| formula | case | theory | remark | C_Q (e²qQ/h) of ¹⁷O [MHz] |
|---|---|---|---|---|
| amorphous InGaZnO₄ generated with a cooling rate of 3 K/ps | O atom (bonded to 1 In and 3 Zn at 1.90 to 2.32 Å), defect-free, quenched sample 3 | LAK on r2SCAN geometries | such values missed their lab check; a learned potential made the glass | -1.27 |